Computed values

Si_3≡C• defect near the interface of SiO2 on the polar faces of 4H-SiC, 0.8 Å into the 4H-SiC from interface 2, the C face, (000-1), of 4H-SiC against SiO2, total charge 0, reaction: C-F + H2O → C-OH + HF / r²SCAN (remark: one path at one site in one model; an end point may not be fully relaxed; the reactants have a lower arrangement; not checked against measurements) / energy of the initial state with respect to a lone neutral passivated site and a free H2O molecule -0.17 eV